First-principles data

crystal; system; functional; remark; equivalent sphere diameter above which it is more stable than the rutile (P42/mnm) phase (at that phase's density) [nm]
Wulff-shaped particle of brookite (Pbca) TiO2; bare, from bulk and surface energies alone; r²SCAN on r²SCAN+rVV10 geometries; "the same calculation in r2SCAN+rVV10 missed its lab check; probably wrong, as the bulk phases come out in the wrong order"; 5.2